Computed values

Compound; Symmetry; Method; Theoretical largest E_g near the Fermi energy [eV]; Theoretical energy separation between the highest filled and lowest empty states [eV]; measured
LaTa3O9 (lanthanum tantalum oxide); Pnma; DFT-HSE06; 4.265; 4.265; LaTa3O9 (perovskite): band gap = 3.87 eV